Crystal; Space group; Theory; Net magnetic moment [μB per atom]
Cu2Be; I4/mcm; DFT-PBE; 0.00
Al2TlAsS2; P-4m2; r²SCAN+rVV10; 0.00
Ba2SiTe4; P21/m; r²SCAN+rVV10; 0.00
ZrAs; Fm-3m; DFT-r2SCAN; 0.00
BaInSiH; P3m1; r²SCAN+rVV10; 0.00
Os2ThSi2; I4/mmm; DFT-PBEsol; 0.00
NiAs-type NiBi; P63/mmc; DFT-PBE; 0.00
antifluorite Li2S; Fm-3m; DFT-r2SCAN; 0.00